Computed values

## (11-20)-oriented rhombohedral Mo4Sc3 surface in R-3m, No. 166
r2SCAN results
E_surf: 1.82 J m-2

## YCrB4 in Pbam, (110) surface
PBEsol results
E_surf: 3.12 J m-2